r2SCAN on r2SCAN+rVV10 geometries run on bare (0001)-oriented cobalt surface, surface Co atom (bonded to 9 Co, and to S of the adsorbate; 0.1 Å above the adsorbate-free surface's top heavy atom; one of 2 alike) beside intact adsorbed H2S, at a coverage of 1.19/nm² (remark: at best metastable, as a reacted form is lower) finished: Bader effective charge of cobalt in the ground state = 0.03 e, Bader charge on Co in the core-hole state, including the charge of the hole = -0.05 e, Co local magnetic moment (spin part, ground state) = 1.65 μ_B, local spin moment ms(Co) with the core hole present = 0.42 μ_B
r²SCAN run on nickel monosilicide (NiSi) (Pnma), added Co atom, in a Ni site, the original Ni pushed off it finished: Co Bader charge = -0.68 e, Co magnetic moment = 0 μ_B, relaxation volume = 12.0 Å3, minimum Co-Si distance = 2.22 angstrom, minimum Co-Ni distance = 2.32 angstrom
r²SCAN run on one additional Co atom in a densified amorphous SiO2 network, q = 0, mean over supercells (remark: the glass is a bond-switching model) finished: Bader charge of Co in the initial-state minimum before the hop = 0.91 e, total spin magnetic moment at the initial NEB endpoint = 3 μ_B, first-neighbor distance of Co at the starting point of the migration path = 1.83 angstrom, deformation energy of the glass, initial site of the hop = 5.68 eV
r2SCAN on r2SCAN+rVV10 geometries run on bare (111)-oriented rhodium surface, Co atom (in C5H5Co; bonded to 5 C, and to 3 Rh of the surface) of the adsorbed product of the step Co(C5H5)(CO)* → Co(C5H5)* + CO* (earlier: CoCp(CO)2 dissociates at its bond to CO), at a coverage of 1.01/nm² (remark: may be in another magnetic state; the product may have lower forms) finished: Bader effective charge of cobalt in the ground state = 0.47 e, Bader charge on Co in the core-hole state, including the charge of the hole = 0.34 e, Bader electron gain ΔN of the adsorbate in response to core ionization (overestimates the transferred charge) = 1.09
r²SCAN run on an extra Co atom in hydrogenated amorphous carbon (a-C:H) with 36% H, charge -1, mean over cells' lowest sites (remark: the glass is a bond-switching model; charge or spin leaves the guest in some cells) finished: net Bader charge of Co = 0.66 e, net magnetic moment (spin) = 1 μ_B
r²SCAN run on Co atom inserted into amorphous Y2Si2O7, net charge 0, mean of per-cell minimum-energy sites (remark: a learned potential made the glass) finished: net Bader charge of Co = 0.20 e, net magnetic moment (spin) = 1 μ_B
r²SCAN run on molybdenum disilicide (MoSi2) (I4/mmm), cobalt dopant on a molybdenum site finished: Co Bader charge = -0.03 e, Co magnetic moment = 1.38 μ_B, relaxation volume = -3.1 Å3, minimum Co-Si distance = 2.58 angstrom, minimum Co-Mo distance = 3.19 angstrom
r²SCAN run on Co atom inserted into amorphous Hf2Si2O5N2, q = 0, mean over supercells (remark: a learned potential made the glass) finished: Bader charge of Co at the transition state of migration = 0.29 e, transition-state total magnetic moment for migration = 1 μ_B, NN distance of Co (migration transition state, TS) = 1.78 angstrom, deformation energy of the glass at the diffusion transition state = 2.09 eV